{"formula": "α-SiO2 (cristobalite) (101) functionalized with 4.9 OCH3 groups per nm²", "case": "etch step (*O)3Si(OCH3) + HF(g) + NH3(g) → (*O)3SiF + CH3OH(g) + NH3(g) (HF replacing OCH3, with NH3 as the proton's relay), cell area 1.63 nm²", "xc": "RPBE//r²SCAN+rVV10", "remark": "not checked against measurements", "energy change on co-adsorbing the two unreacted molecules (negative means bound) [eV]": -0.40, "E_rxn (non-interacting products minus non-interacting reactants) [eV]": -0.55, "ΔE (separated reactants → adsorbed products) [eV]": -0.70, "product desorption energy (total for both gas molecules) [eV]": 0.15}